Calculated properties

* (11-20)-oriented Zr₂CN surface (space group R-3m, rhombohedral), film thickness 4.9 Å: PBE electronic DOS in a window of about ±0.2 eV centered on the Fermi energy 0.406 states/eV per atom
* (100)-oriented ε-InAu₃ surface, film thickness 9.4 Å: revPBE+D3 electronic DOS in a window of about ±0.2 eV centered on the Fermi energy 0.371 states/eV per atom
* SnPbAg (space group Fmmm, orthorhombic): PBEsol electronic DOS in a window of about ±0.2 eV centered on the Fermi energy 0.390 states/eV per atom
* MoGeSi (space group I4mm), (110) surface, 4.6 Å film: PBE electronic DOS in a window of about ±0.2 eV centered on the Fermi energy 0.728 states/eV per atom
* (110)-oriented CsCl-type ruthenium aluminide surface, film thickness 10.5 Å: PBE electronic DOS in a window of about ±0.2 eV centered on the Fermi energy 0.956 states/eV per atom
* (010)-oriented FeB-type titanium monosilicide surface (space group Pnma, orthorhombic), film thickness 7.3 Å: r2SCAN electronic DOS in a window of about ±0.2 eV centered on the Fermi energy 0.597 states/eV per atom
* Zr₃CN₂ (space group P-3m1, trigonal): PBEsol electronic DOS in a window of about ±0.2 eV centered on the Fermi energy 0.298 states/eV per atom
* (101)-oriented ThCr2Si2-type Ru₂BaAs₂ surface, film thickness 7.8 Å: LDA electronic DOS in a window of about ±0.2 eV centered on the Fermi energy 0.963 states/eV per atom
* (100)-oriented WVN₂ surface (space group Imm2, orthorhombic), film thickness 7.1 Å: r2SCAN electronic DOS in a window of about ±0.2 eV centered on the Fermi energy 0.508 states/eV per atom
* (110)-oriented ordered W₀.₅Mo₀.₅ surface (space group Cmme, orthorhombic), film thickness 6.4 Å: PBE+rVV10L electronic DOS in a window of about ±0.2 eV centered on the Fermi energy 1.026 states/eV per atom
* AlB2-type Ga₂Ca (space group P6/mmm, hexagonal): r2SCAN electronic DOS in a window of about ±0.2 eV centered on the Fermi energy 0.426 states/eV per atom, Fermi-surface average of vF 6.180 10⁵ m/s
* (001)-oriented aluminum surface, film thickness 6.1 Å: RPBE (remark: doubtful) electronic DOS in a window of about ±0.2 eV centered on the Fermi energy 0.396 states/eV per atom
* PdTa₂S₆ (space group C2/m, monoclinic), sheet, layer number N = 1: r2SCAN electronic DOS in a window of about ±0.2 eV centered on the Fermi energy 0.109 states/eV per atom
* ZrHfSe₂Te₂ (space group P2/m, monoclinic), sheet, N = 2 layers: LDA electronic DOS in a window of about ±0.2 eV centered on the Fermi energy 0.203 states/eV per atom
* (11-20)-oriented PdNi surface (space group R-3m, rhombohedral), film thickness 3.9 Å: LDA electronic DOS in a window of about ±0.2 eV centered on the Fermi energy 1.898 states/eV per atom, degree of spin polarisation around EF -74.21 %, max. atomic spin moment ms 0.916 Bohr magnetons
* (11-20)-oriented tantalum phosphide surface (space group P-6m2, hexagonal), film thickness 16.4 Å: PBEsol electronic DOS in a window of about ±0.2 eV centered on the Fermi energy 0.365 states/eV per atom
* (110)-oriented γ-titanium aluminide surface, film thickness 16.0 Å: r2SCAN electronic DOS in a window of about ±0.2 eV centered on the Fermi energy 0.899 states/eV per atom
* (001)-oriented B20 AlPt surface (space group P2₁3, cubic), film thickness 7.3 Å: PBE electronic DOS in a window of about ±0.2 eV centered on the Fermi energy 0.318 states/eV per atom
* (001)-oriented Ga₂Hf surface (space group I4₁/amd, tetragonal), film thickness 12.6 Å: PBEsol electronic DOS in a window of about ±0.2 eV centered on the Fermi energy 0.318 states/eV per atom
* (100)-oriented TiZrN surface (space group Cmmm, orthorhombic), film thickness 3.5 Å: r2SCAN+SOC electronic DOS in a window of about ±0.2 eV centered on the Fermi energy 0.769 states/eV per atom
* (001)-oriented bcc iron surface (space group Im-3m, cubic), film thickness 4.3 Å: PBE+rVV10L electronic DOS in a window of about ±0.2 eV centered on the Fermi energy 1.239 states/eV per atom, degree of spin polarisation around EF -69.45 %, max. atomic spin moment ms 2.926 Bohr magnetons
* ZnAl2 (space group Immm), (001) surface, 16.9 Å film: LDA electronic DOS in a window of about ±0.2 eV centered on the Fermi energy 0.366 states/eV per atom
* (010)-oriented PtOsO₄ surface (space group Cmmm, orthorhombic), film thickness 9.7 Å: RPBE electronic DOS in a window of about ±0.2 eV centered on the Fermi energy 0.859 states/eV per atom
* (111)-oriented NiW₃ surface (space group Pm-3m, cubic), film thickness 6.7 Å: PBE electronic DOS in a window of about ±0.2 eV centered on the Fermi energy 1.201 states/eV per atom
* MoWGeSi₃ (space group Amm2, orthorhombic): PBEsol (remark: doubtful) electronic DOS in a window of about ±0.2 eV centered on the Fermi energy 0.113 states/eV per atom
* (010)-oriented WVTiN₃ surface (space group Amm2, orthorhombic), film thickness 4.3 Å: PBE electronic DOS in a window of about ±0.2 eV centered on the Fermi energy 0.693 states/eV per atom
* PtIrSi₂ (space group P2₁/m, monoclinic): PBE electronic DOS in a window of about ±0.2 eV centered on the Fermi energy 0.136 states/eV per atom
* (001)-oriented NbTa₂Ge₆ surface (space group C222, orthorhombic), film thickness 13.6 Å: PBEsol electronic DOS in a window of about ±0.2 eV centered on the Fermi energy 0.650 states/eV per atom
* (11-20)-oriented rhombohedral antimony surface, film thickness 8.8 Å: PW91 (remark: doubtful) electronic DOS in a window of about ±0.2 eV centered on the Fermi energy 0.180 states/eV per atom
* (111)-oriented Cd₃Pd surface (space group Pm-3m, cubic), film thickness 9.6 Å: PBE (remark: doubtful: the k-mesh, or the interpolation on it, may be too coarse) electronic DOS in a window of about ±0.2 eV centered on the Fermi energy 0.512 states/eV per atom
* AuSbTe₂ (space group R3m, rhombohedral): PBE electronic DOS in a window of about ±0.2 eV centered on the Fermi energy 0.605 states/eV per atom, Fermi-surface average of vF 7.922 10⁵ m/s
* HfZr2N3 (space group P-3m1), (10-10) surface, 8.3 Å film: PBEsol electronic DOS in a window of about ±0.2 eV centered on the Fermi energy 0.511 states/eV per atom